DFT results

[optB88-vdW//rev-vdW-DF2] the reaction CpH* → (Cp)* + H* on Rh(111) precovered with 7.9 CO per nm², 1.01 nm² cell (remark: the same calculation in rev-vdW-DF2 missed its lab check on clean surfaces' barriers; any barrier to entering the layer is left out): TS energy vs. gas-phase reactant = -1.48 eV
[r²SCAN+rVV10//rev-vdW-DF2] reaction MoCp(CO)2(NO)* → Mo(cyclo[CCHCHCHCH])(CO)2(NO)* + H* on Mo(110) precovered with 1.7 (Cp) per nm², simulation cell of 1.75 nm² in the surface plane (remark: the same calculation in rev-vdW-DF2 missed its lab check on clean surfaces' barriers; the barrier may be too high, as the path starts above the reactants' lowest state): TS energy vs. gas-phase reactant = -4.65 eV
[optB88-vdW//rev-vdW-DF2] N2H4(ad) → NH2NH(ad) + H(ad) on Cp/Ru(0001) (Cp precoverage 1.3 × 10¹⁴ cm⁻²), simulation cell of 1.59 nm² in the surface plane (remark: the same calculation in rev-vdW-DF2 missed its lab check on clean surfaces' barriers; any barrier to entering the layer is left out): TS energy vs. gas-phase reactant = -0.45 eV
[RPBE//rev-vdW-DF2] the reaction RuO4* → RuO3* + O* on Al-terminated RuAl(100) precovered with 16.7 O per nm², 1.07 nm² cell (remark: the layer has a lower arrangement that the search missed; the surface itself rearranges; the layer rearranges into a lower form than its reference; a reactant or product has no intact minimum): TS energy vs. gas-phase reactant = -2.00 eV
[optB88-vdW//rev-vdW-DF2] Cl atom transfer from adsorbed SiHCl3 to the Si-terminated C54-TiSi2(111) surface, leaving SiHCl2* (remark: the same calculation in rev-vdW-DF2 missed its lab check; a lower path, on which other bonds change too, may exist): TS energy vs. gas-phase reactant = 0.23 eV
[optB88-vdW//rev-vdW-DF2] the reaction Al(acac)I2* → Al(acac)I* + I* on Al-terminated θ-CuAl2(001), acac: acetylacetonate (remark: the same calculation in rev-vdW-DF2 missed its lab check): TS energy vs. gas-phase reactant = -2.37 eV
[rev-vdW-DF2] splitting of adsorbed N2 into 2 adsorbed nitrogen atoms on the iridium (111) surface carrying 3.9 NH species per square nanometer, simulation cell of 1.03 nm² in the surface plane (remark: this method missed its lab check on clean surfaces' barriers; the barrier may be far too high, as the path may not begin at the reactant's lowest pose; counts from the reactant's rearranged layer; the top may be too high, as its layer is in a higher form than the reactant's; the search may have missed a lower arrangement of the layer): TS energy vs. gas-phase reactant = 2.32 eV, ΔETS relative to the clean surface (gas-phase reference for both) = 0.50 eV
[RPBE//rev-vdW-DF2] the reaction SiCl3N(C(CH3)(NCH3))(CH3)* → SiCl2N(C(CH3)(NCH3))(CH3)* + Cl* on Ru/Si-terminated CsCl-type RuSi(110): TS energy vs. gas-phase reactant = 2.05 eV
[RPBE//rev-vdW-DF2] loss of one I atom from adsorbed SiI3CH2CHCH2 to the surface, forming SiI2CH2CHCH2* and I*, on Si-terminated CoSi2(111): TS energy vs. gas-phase reactant = 1.28 eV
[RPBE//rev-vdW-DF2] loss of one Br atom from adsorbed SiBr3I to the surface, forming SiBr2I* and Br*, on Si-terminated TaSi2(10-12): TS energy vs. gas-phase reactant = 0.86 eV
[RPBE//rev-vdW-DF2] *SiFI3 → *SiFI2 + *I on t-MoSi2(112) (tetragonal phase, Si-terminated): TS energy vs. gas-phase reactant = -0.62 eV
[RPBE//rev-vdW-DF2] the reaction Al(C2H5)3* → Al(C2H5)2* + C2H5* on Al/Ni-terminated NiAl(110) precovered with 1.8 (Cp) per nm², 1.64 nm² cell (remark: only an estimate, as no saddle converged): TS energy vs. gas-phase reactant = 0.57 eV
[rev-vdW-DF2] cyclopentadienyl formation via cyclo[CH(SiH3)CHCHCHCH]* → C5H5* + SiH3* on MnP-type RhSi(011) with Si termination (lattice constants b < a < c) (remark: this method missed its lab check; it probably has a faster way to split; only an estimate, as no saddle converged): TS energy vs. gas-phase reactant = -1.46 eV